Task: estimate the DFT-r2SCAN result for ordered Mg0.4Cd0.2Hg0.2Zn0.2S in Cm (remark: without LO-TO splitting).
Answer: highest phonon wavenumber at q = 0 (without LO–TO splitting) 357 cm-1